1. substitutional Ni on the Al site at the Σ3 (111)[11̄0] symmetric tilt grain boundary of CsCl-type RuAl, most stable site, one solute atom per 0.62 nm²: r2SCAN solute-to-nearest-Ru distance for the Ni solute 2.47 angstrom, solute-to-nearest-Al distance for the Ni solute 3.04 angstrom, Bader charge of the Ni solute 0.04 e, local magnetic moment of the Ni solute from Hirshfeld analysis 0.20 μB, Ni solute Voronoi volume 14.0 Å^3